Simulation summary

| crystal | symmetry | method | DOS near E_F (about ±0.2 eV) [states/eV per atom] |
|---|---|---|---|
| WMo₄Ni | P3m1, no. 156 | vdW-DF2 | 1.031 |